DFT results

isolated Ti atom on defective free-standing ML GaS (one V_S, upper face) by r²SCAN+rVV10 (remark: this method missed its lab check; a lower state that displaces an atom of the sheet isn't counted) → binding energy (at its deepest site, against the free atom, positive if bound) 4.13 eV, energy relative to bulk Ti (at its deepest site) 0.74 eV, energy relative to an adatom on the pristine sheet (at its deepest site) -2.92 eV
one Mo atom on a free-standing pristine PtSe$_{2}$ monolayer with the octahedral 1T structure by RPBE on r²SCAN+rVV10 geometries (remark: the same calculation in r2SCAN+rVV10 missed its lab check; may not be converged) → binding energy (at its deepest site, against the free atom, positive if bound) 3.60 eV, energy relative to the free atom (at the transition state for passing through) -1.13 eV